Formula	System	Theory	Remark	Bader atomic charge q(Hf) in the electronic ground state [e]	net Bader charge of the core-ionized hafnium atom, core-hole charge included [e]
aminated monoclinic HfO2(001), with 3.8 bridging NH2 and 3.8 bridging OH per nm²	surface Hf atom (bonded to 6 O, and to O of the adsorbate; 1.6 Å below the adsorbate-free surface's top heavy atom) beside reacted W(CO)6 (turned into C6H2NO6W (with NH2 from the slab, on Hf)), coverage 0.95 per nm²	r²SCAN on r²SCAN+rVV10 geometries	the surface is metastable, as it has a lower form; other products may be lower	2.65	2.79